| compound | space group | method | result |
|---|---|---|---|
| Ba1 Fe1 Ga3 | Pm-3m, #221 | r²SCAN | intensity reflection coefficient at 450 nm 59 %; intensity reflection coefficient at 550 nm 49 %; intensity reflection coefficient at 633 nm 57 %; intensity reflection coefficient at 650 nm 57 % |
| Nb6 Pd1 Ta5 | Immm, #71 | r²SCAN | bandwidth of hyperbolic dispersion 0.00 eV; ⟨ε_2^inter⟩ (800–2500 nm) 57 |
| As1 F1 O1 | P2_1/c, #14 | r²SCAN+rVV10 | per-atom electron population of the occupied As(4s) states 1.5; occupied As 4s band center relative to the valence band maximum -6.68 eV; per-atom electron population of the occupied As(4p) states 1.6; occupied As 4p band center relative to the valence band maximum -3.84 eV; per-atom electron population of the occupied O(2p) states 4.9; occupied O 2p band center relative to the valence band maximum -3.26 eV |
| Mo2 Ta2 Ti4 W1 | P-1, #2 | r²SCAN | wavelength of the reflectance dip 470 nm; dip reflectance 49 % |